| Compound | Symmetry | System | Method | Remark | Total magnetic moment per atom [μB per atom] |
|---|---|---|---|---|---|
| Pt₆Ir₄AlCo | #38 | - | optB88-vdW | not the ground state | 0.21 |
| C1b MnRhSb | - | (110) slab, 10.6 Å film | DFT (LDA) | - | 1.21 |